DFT results

Formula, Space group, Method, Lowest q = 0 optical phonon frequency ν_opt (minus sign if imaginary) [cm^-1]
CGe3, P-4m2, GGA-PBEsol, 95.49
HfTi2AlB, No. 123, GGA-PBEsol, 159.2